Li2CaIn (Fm-3m) was studied in DFT (r2SCAN), where its plasma energy equals 4.22 eV, its rms Fermi velocity ⟨v_F²⟩^(1/2) equals 4.70 ×10⁵ m/s and its ρ_0λ product equals 14.7 ×10⁻¹⁶ Ω m².
tetragonal MgCo2Ge2 (magnesium cobalt germanide) (I4/mmm) was studied in DFT (r2SCAN), where its plasma energy equals 4.32 eV, its rms Fermi velocity ⟨v_F²⟩^(1/2) equals 5.31 ×10⁵ m/s, its ρ_0λ product equals 14.2 ×10⁻¹⁶ Ω m², its plasma frequency along the direction where it is lowest equals 3.85 eV, its maximum plasma frequency equals 5.13 eV and its ρ_0λ along the best axis equals 10.5 ×10⁻¹⁶ Ω m².
orthorhombic Y6GaS4 (yttrium gallium sulfide) (Cmcm) was studied in DFT (r2SCAN), where its plasma energy equals 2.41 eV, its rms Fermi velocity ⟨v_F²⟩^(1/2) equals 3.25 ×10⁵ m/s, its ρ_0λ product equals 30.4 ×10⁻¹⁶ Ω m², its plasma frequency along the direction where it is lowest equals 1.88 eV, its maximum plasma frequency equals 2.72 eV and its ρ_0λ along the best axis equals 26.5 ×10⁻¹⁶ Ω m².
Within DFT (r2SCAN), hexagonal Zr-Ni-Au-Al compound ZrNiAuAl (P-6m2) is found to have a plasma energy of 3.01 eV, an rms Fermi velocity ⟨v_F²⟩^(1/2) of 3.22 ×10⁵ m/s, a ρ_0λ product of 20.0 ×10⁻¹⁶ Ω m², a plasma frequency along the direction where it is lowest of 1.83 eV, a maximum plasma frequency of 3.45 eV and a ρ_0λ along the best axis of 16.1 ×10⁻¹⁶ Ω m².
rhombohedral La8P3Se4F (R-3m) was studied in r2SCAN+rVV10, where its plasma energy equals 2.81 eV, its rms Fermi velocity ⟨v_F²⟩^(1/2) equals 4.18 ×10⁵ m/s, its ρ_0λ product equals 28.0 ×10⁻¹⁶ Ω m², its plasma frequency along the direction where it is lowest equals 2.74 eV, its maximum plasma frequency equals 2.95 eV and its ρ_0λ along the best axis equals 25.3 ×10⁻¹⁶ Ω m².
Within DFT (r2SCAN), tetragonal La-Y-Ag compound La2YAg5 (I4/mmm) is found to have a plasma energy of 3.29 eV, an rms Fermi velocity ⟨v_F²⟩^(1/2) of 3.51 ×10⁵ m/s, a ρ_0λ product of 17.8 ×10⁻¹⁶ Ω m², a plasma frequency along the direction where it is lowest of 2.92 eV, a maximum plasma frequency of 3.47 eV and a ρ_0λ along the best axis of 16.3 ×10⁻¹⁶ Ω m².
tetragonal Ag-Au-In compound AgAuIn (P4/nmm) was studied in DFT (r2SCAN), where its plasma energy equals 8.10 eV, its rms Fermi velocity ⟨v_F²⟩^(1/2) equals 12.5 ×10⁵ m/s, its ρ_0λ product equals 9.70 ×10⁻¹⁶ Ω m², its plasma frequency along the direction where it is lowest equals 6.80 eV, its maximum plasma frequency equals 8.68 eV and its ρ_0λ along the best axis equals 8.52 ×10⁻¹⁶ Ω m².
Within DFT (r2SCAN), hexagonal Hf-Co compound Hf7Co3 (P63mc) is found to have a plasma energy of 1.66 eV, an rms Fermi velocity ⟨v_F²⟩^(1/2) of 1.45 ×10⁵ m/s, a ρ_0λ product of 27.5 ×10⁻¹⁶ Ω m², a plasma frequency along the direction where it is lowest of 1.62 eV, a maximum plasma frequency of 1.68 eV and a ρ_0λ along the best axis of 25.2 ×10⁻¹⁶ Ω m².